Computed values

formula & space group & case & functional & remark & result \\
\hline
TaW$_2$MoSi$_8$ (tantalum tungsten molybdenum silicide) & #12 & neutral Ta antisite on the W site, supercell size: 36 atoms & DFT (r2SCAN) & - & mean radial shift ⟨Δr⟩ of the defect's first neighbours (negative if inward) 0.014 Å; displacement d$_{max}$ of the most displaced host atom 0.020 Å \\
ordered In$_{0.5}$Ga$_{0.5}$BAs$_2$ & #1 & neutral Ga antisite on the In site, 32-atom supercell, elemental reference states & optB88-vdW & doubtful: it includes the strain energy of another functional's geometry & E$_f$ -0.78 eV \\
Mn2CoAl & F-43m & Na substituting for Mn (next to 4 Co and 4 Mn), 1 in 16 & r²SCAN+rVV10 & doubtful: the moment doesn't fit the electron count, so bands are partly filled on this k-mesh & total spin moment per cell 59.63 μB; maximum local spin moment 3.670 μB \\
Y$_2$HfO$_5$ (yttrium hafnium oxide) & #63 & (001) surface plane, film 16.1 angstroms in thickness & DFT-LDA & - & ionization potential 4.71 eV \\
Ti$_5$Ge$_2$Si & #69 & Bi dopant on a Si site, substituted fraction x = 1/4 & DFT (r2SCAN) & - & density of states N(E) averaged over approximately E$_F$ ± 0.4 eV 0.999 states/eV per atom \\
Ti$_2$InN MAX phase & - & Mg dopant on a Ti site, substituted fraction x = 1/16 & hybrid DFT (HSE06) & - & density of states N(E) averaged over approximately E$_F$ ± 0.4 eV 0.376 states/eV per atom \\
ordered Ga$_{0.25}$Al$_{0.75}$Sb$_{0.5}$As$_{0.5}$ & #38 & - & hybrid DFT (HSE06) & - & directionally averaged hole effective mass (harmonic mean) 0.186 m_0; polycrystalline shear modulus in the Voigt-Reuss-Hill approximation 38.28 GPa; Young's modulus E in the Hill approximation 95.69 GPa; Poisson's ratio (Hill) 0.250; Vickers hardness H$_V$ from an empirical formula 5.780 GPa; longitudinal sound velocity v$_l$ (polycrystalline) 5.140 km/s \\
ordered Cd$_{0.8}$Zn$_{0.2}$S$_{0.8}$Se$_{0.2}$ & #160 & - & hybrid DFT (HSE06) & - & volume 25.0 Å3/atom \\